According to DD-RSH-CAM with spin-orbit coupling, tetragonal AgI has a calculated difference between the lowest direct and fundamental band gaps (E_dir − Eg) in DD-RSH-CAM of 0.00 eV.
According to DD-RSH-CAM with spin-orbit coupling, AgGe2Br5 (space group C2/m) has a calculated difference between the lowest direct and fundamental band gaps (E_dir − Eg) in DD-RSH-CAM of 0.16 eV.
According to DD-RSH-CAM, cubic CaO2 (space group Pa-3) has a calculated difference between the lowest direct and fundamental band gaps (E_dir − Eg) in DD-RSH-CAM of 0.02 eV.
According to DD-RSH-CAM with spin-orbit coupling, Nb(BO3)(TeO3) (space group P3) has a calculated difference between the lowest direct and fundamental band gaps (E_dir − Eg) in DD-RSH-CAM of 0.19 eV.
At the DD-RSH-CAM with spin-orbit coupling level, trigonal Zr3SeS5 (space group P31m) shows a calculated difference between the lowest direct and fundamental band gaps (E_dir − Eg) in DD-RSH-CAM of 0.64 eV.
At the DD-RSH-CAM with spin-orbit coupling level, orthorhombic Zn3MoN4 (space group Pmn21) shows a calculated difference between the lowest direct and fundamental band gaps (E_dir − Eg) in DD-RSH-CAM of 0.24 eV.
At the DD-RSH-CAM with spin-orbit coupling level, monoclinic SrCa(O2)2 (space group C2/m) shows a calculated difference between the lowest direct and fundamental band gaps (E_dir − Eg) in DD-RSH-CAM of 0.00 eV.
At the DD-RSH-CAM with spin-orbit coupling level, claudetite (As2O3) (space group P21/c) shows a calculated difference between the lowest direct and fundamental band gaps (E_dir − Eg) in DD-RSH-CAM of 0.26 eV.
At the DD-RSH-CAM with spin-orbit coupling level, cubic Cd4Te3Se (space group P-43m) shows a calculated difference between the lowest direct and fundamental band gaps (E_dir − Eg) in DD-RSH-CAM of 0.00 eV.
According to DD-RSH-CAM with spin-orbit coupling, monoclinic Na3NbO4 (space group P2/c) has a calculated difference between the lowest direct and fundamental band gaps (E_dir − Eg) in DD-RSH-CAM of 0.07 eV.
According to DD-RSH-CAM with spin-orbit coupling, monoclinic SrTa2Si4O14 (space group Pc) has a calculated difference between the lowest direct and fundamental band gaps (E_dir − Eg) in DD-RSH-CAM of 0.03 eV.
According to DD-RSH-CAM with spin-orbit coupling, InAlTe2IBr (space group P3m1) has a calculated difference between the lowest direct and fundamental band gaps (E_dir − Eg) in DD-RSH-CAM of 0.20 eV.
According to DD-RSH-CAM with spin-orbit coupling, tetragonal Cu2InAlSe4 (space group I-4) has a calculated difference between the lowest direct and fundamental band gaps (E_dir − Eg) in DD-RSH-CAM of 0.00 eV.
According to DD-RSH-CAM, rhombohedral ScAlF6 (space group R-3) has a calculated difference between the lowest direct and fundamental band gaps (E_dir − Eg) in DD-RSH-CAM of 0.00 eV.
At the DD-RSH-CAM with spin-orbit coupling level, orthorhombic Be3TeSe2 (space group Imm2) shows a calculated difference between the lowest direct and fundamental band gaps (E_dir − Eg) in DD-RSH-CAM of 0.16 eV.
At the DD-RSH-CAM with spin-orbit coupling level, tetragonal PbTiO3 shows a calculated difference between the lowest direct and fundamental band gaps (E_dir − Eg) in DD-RSH-CAM of 0.37 eV.
According to DD-RSH-CAM with spin-orbit coupling, monoclinic SrZnTaN3 (space group Cc) has a calculated difference between the lowest direct and fundamental band gaps (E_dir − Eg) in DD-RSH-CAM of 0.25 eV.
At the DD-RSH-CAM with spin-orbit coupling level, orthorhombic GeRuSe (space group Pmn21) shows a calculated difference between the lowest direct and fundamental band gaps (E_dir − Eg) in DD-RSH-CAM of 0.38 eV.
At the DD-RSH-CAM with spin-orbit coupling level, triclinic Y4Al4O11 (space group P1) shows a calculated difference between the lowest direct and fundamental band gaps (E_dir − Eg) in DD-RSH-CAM of 0.24 eV.
At the DD-RSH-CAM with spin-orbit coupling level, BiAsO3 (space group P-1) shows a calculated difference between the lowest direct and fundamental band gaps (E_dir − Eg) in DD-RSH-CAM of 0.40 eV.
According to DD-RSH-CAM with spin-orbit coupling, hexagonal Lu2O2Se (space group P63/mmc) has a calculated difference between the lowest direct and fundamental band gaps (E_dir − Eg) in DD-RSH-CAM of 0.00 eV.
At the DD-RSH-CAM with spin-orbit coupling level, Rb2CuTaTe4 (space group Fddd) shows a calculated difference between the lowest direct and fundamental band gaps (E_dir − Eg) in DD-RSH-CAM of 0.31 eV.
At the DD-RSH-CAM level, hexagonal NaBC5 (space group P-6m2) shows a calculated difference between the lowest direct and fundamental band gaps (E_dir − Eg) in DD-RSH-CAM of 0.26 eV.
At the DD-RSH-CAM with spin-orbit coupling level, cubic K2TaSbO6 (space group P23) shows a calculated difference between the lowest direct and fundamental band gaps (E_dir − Eg) in DD-RSH-CAM of 0.05 eV.
At the DD-RSH-CAM with spin-orbit coupling level, rhombohedral MgGa3ZrN5 (space group R3m) shows a calculated difference between the lowest direct and fundamental band gaps (E_dir − Eg) in DD-RSH-CAM of 0.37 eV.
According to DD-RSH-CAM with spin-orbit coupling, Ag2CdSiTe2Se2 (space group C2) has a calculated difference between the lowest direct and fundamental band gaps (E_dir − Eg) in DD-RSH-CAM of 0.00 eV.
At the DD-RSH-CAM with spin-orbit coupling level, tetragonal LiAgBeSiTe4 (space group I-4) shows a calculated difference between the lowest direct and fundamental band gaps (E_dir − Eg) in DD-RSH-CAM of 0.32 eV.
According to DD-RSH-CAM with spin-orbit coupling, orthorhombic Be7GeN6 (space group C222) has a calculated difference between the lowest direct and fundamental band gaps (E_dir − Eg) in DD-RSH-CAM of 0.08 eV.
According to DD-RSH-CAM with spin-orbit coupling, monoclinic Cs2SnO3 (space group C2/m) has a calculated difference between the lowest direct and fundamental band gaps (E_dir − Eg) in DD-RSH-CAM of 0.00 eV.
According to DD-RSH-CAM, hexagonal Be9O6N2 (space group P63/mmc) has a calculated difference between the lowest direct and fundamental band gaps (E_dir − Eg) in DD-RSH-CAM of 0.48 eV.
At the DD-RSH-CAM level, AlBN2 (space group I-42d) shows a calculated difference between the lowest direct and fundamental band gaps (E_dir − Eg) in DD-RSH-CAM of 0.00 eV.
According to DD-RSH-CAM with spin-orbit coupling, Sr2MgH4F2 (space group I4/mmm) has a calculated difference between the lowest direct and fundamental band gaps (E_dir − Eg) in DD-RSH-CAM of 1.74 eV.